First-principles data

[DFT-r2SCAN] ScRuNiGe2 (No. 119) (remark: doubtful: it includes the strain energy of another functional's geometry): formation energy = -0.58 eV per atom
[PET-MAD-S 1.6 (machine-learned potential)] Pb2Zn3S4Se (R3m): formation energy = -0.74 eV per atom
[DFT-r2SCAN] CrPt5P (No. 123), FM: formation energy = -0.42 eV per atom
[DFT-r2SCAN] CaTeO3 (No. 14): formation energy = -2.14 eV per atom; vs measured: CaTeO3 (phase not stated): formation enthalpy = -1123 kJ/mol
[DFT (LDA)] Pt3AgAu (No. 1) (remark: doubtful: it includes the strain energy of another functional's geometry): formation energy = 0.02 eV per atom
[DFT-r2SCAN] Sn2C (No. 225): formation energy = 1.50 eV per atom
[rVV10] C6H6N2O4Se (No. 9): formation energy = -0.14 eV per atom
[TM] SbSO (No. 139): formation energy = -0.85 eV per atom
[DFT (LDA)] Hf6Ga2C (No. 123) (remark: doubtful: it includes the strain energy of another functional's geometry): formation energy = -0.41 eV per atom
[MACE-MPA-0 (machine-learned potential)] Mg3Cd3Se2Te4 (P3m1): formation energy = -0.78 eV per atom
[DFT-PBEsol] EuCa6 (No. 148): formation energy = 0.01 eV per atom
[MACE-MPA-0 (machine-learned potential)] TaW4MoN6 (No. 187): formation energy = -0.41 eV per atom
[N12] LaCoPbN (No. 129): formation energy = -0.25 eV per atom
[DFT-r2SCAN] C36H30O6 (No. 2) (remark: doubtful: it includes the strain energy of another functional's geometry): formation energy = -0.13 eV per atom
[DFT-r2SCAN] TiRhCoTl (F-43m): formation energy = -0.22 eV per atom
[DFT-PBEsol] Mo4IrPt2Ni (No. 38): formation energy = -0.14 eV per atom
[DFT (LDA)] Sc2SnGeSb2Te8 (Pm) (remark: doubtful: it includes the strain energy of another functional's geometry): formation energy = -0.52 eV per atom
[MS0] SnSSe (No. 26) (remark: doubtful: it includes the strain energy of another functional's geometry): formation energy = -0.37 eV per atom
[DFT-HSE06] La3LuSc2O9 (No. 156): formation energy = -3.51 eV per atom
[DFT-r2SCAN] Ti2TaNbCu2Al10 (No. 139): formation energy = -0.28 eV per atom
[DFT-r2SCAN] C15b MgYNi4: formation energy = -0.35 eV per atom
[DFT-HSE06] HfZrS3Te (No. 156) (remark: doubtful: it includes the strain energy of another functional's geometry): formation energy = -1.55 eV per atom
[HSE06+D3(BJ)] VW3Se7Te (No. 156): formation energy = -0.62 eV per atom
[DFT-HSE06] La3Pd4Cu4 (No. 71): formation energy = -0.62 eV per atom